Simulation summary

•In≡P2O dangling bond with an added H, near the HfO2/InP(001) interface with In termination, within InP at 1.0 Å from interface 2, formed by HfO2 and the lower InP(001) surface ending in a cation plane by HISS (remark: one site in one model; shallow levels aren't counted; a lower structure may be missing; a form with H as a separate proton is probably lower) → thermodynamically stable charge state for all Fermi levels in the InP gap 0.00 e
V_In near the Al2O3/In-terminated InP(001) interface, site 3.5 Å inside InP from interface 1, where the upper (001) face of InP, terminated by cations, meets Al2O3, with 4 P nearest neighbours by HSE06 hybrid DFT (remark: one site in one model; shallow levels aren't counted; the defect moves or rebonds away from this site) → thermodynamically stable charge state for all Fermi levels in the InP gap 1 e